Simulation summary

We ran r²SCAN on P6_3mc ZnS (stress-free) (remark: not checked against measurements) and found that its c-axis longitudinal acoustic velocity with piezoelectric stiffening is 6.07 km/s. We ran LDA on La-doped wurtzite Al0.67Sc0.33N with La on 16.7% of cation sites ((0001) film at 0% biaxial strain, one quasi-random Al24Sc16La8N48 cell) (remark: not checked against measurements) and found that its c-axis longitudinal acoustic velocity with piezoelectric stiffening is 7.17 km/s. When B-doped wurtzite Al0.67Sc0.33N with B on 8.33% of cation sites ((0001) film at +2% biaxial strain, one quasi-random Al28Sc16B4N48 cell) is calculated with r²SCAN (remark: not checked against measurements), the c-axis longitudinal acoustic velocity with piezoelectric stiffening is 8.06 km/s. When Al0.67Sc0.33N (wurtzite), Mg content 8.33% and Si content 8.33% of cation sites (stress-free, one quasi-random Al24Sc16Si4Mg4N48 cell) is calculated with r²SCAN+rVV10, the c-axis longitudinal acoustic velocity with piezoelectric stiffening is 8.60 km/s.